DFT results

HfCp2Me2 adsorbed on amorphous SiO2 with 4.1 F per nm² (coverage 0.69 per nm², intact) was studied in r2SCAN+rVV10 (remark: one small patch, and a learned potential made the glass; the surface is metastable, as it has a lower form), where its shortest adsorbate-surface H(ads)···O(surf) contact (non-bonded) equals 2.48 Å and its largest change in Hf–C bond distance upon adsorption equals -0.021 Å.